[r2SCAN] ordered HfNiSi0.5Ge0.5 (P-4m2) (remark: doubtful: it includes the strain energy of another functional's geometry): energy of mixing from HfNiSi and HfNiGe in the F-43m structure = -0.225 meV/atom